rMS-RPBEl run on Ta4NbV3C8 in Pmm2, substitutional B on the C site (site 4 of 6), substituted fraction x = 1/16 finished: density of states within about 0.4 eV of the Fermi level = 0.406 states/eV per atom
PBEsol run on TaTeSe3 in Ama2 finished: density of states within about 0.4 eV of the Fermi level = 0.313 states/eV per atom, energy of mixing from TaTe4 and TaSe4 in the P4/mcc structure = -2.423 meV/atom
PBEsol run on Ba3Fe2InO9 in P-3m1, neutral Fe vacancy, 30-atom cell finished: density of states within about 0.4 eV of the Fermi level = 0.503 states/eV per atom, largest spin moment on one atom = 2.212 μB
PBEsol run on W3Pt11 in Pm, neutral Pt vacancy (site 2 of 6), 28 atoms/cell finished: density of states within about 0.4 eV of the Fermi level = 0.701 states/eV per atom
r2SCAN+rVV10 run on Mo2STeSe2 in Pm finished: density of states within about 0.4 eV of the Fermi level = 0.281 states/eV per atom, energy of mixing from Mo2STe3 and Mo2SSe3 in the Pm structure = -13.25 meV/atom
r2SCAN+D3(BJ) run on tistarite (Ti2O3) finished: density of states within about 0.4 eV of the Fermi level = 0.529 states/eV per atom
PBEsol run on Ti2V2Si3 in C2/m finished: density of states within about 0.4 eV of the Fermi level = 0.647 states/eV per atom
r2SCAN run on Co2B in I4/mcm, substitutional Re on the Co site, substituted fraction x = 1/16 finished: density of states within about 0.4 eV of the Fermi level = 0.704 states/eV per atom, spin polarisation near the Fermi level = -47.89 %, net spin moment of the cell = 19.79 μB, largest spin moment on one atom = 1.552 μB
HSE06 run on LaRh6Ge4 in P-6m2 finished: density of states within about 0.4 eV of the Fermi level = 0.278 states/eV per atom
r2SCAN run on Sn14SiC in I-42m finished: density of states within about 0.4 eV of the Fermi level = 0.161 states/eV per atom, energy of mixing from Sn7Si and Sn7C in the P-4m2 structure = -17.94 meV/atom
PBEsol run on Nb3SnS6 in P6_322 finished: density of states within about 0.4 eV of the Fermi level = 0.330 states/eV per atom
optB86b-vdW run on Ni6SiSb in P4/mmm finished: density of states within about 0.4 eV of the Fermi level = 0.634 states/eV per atom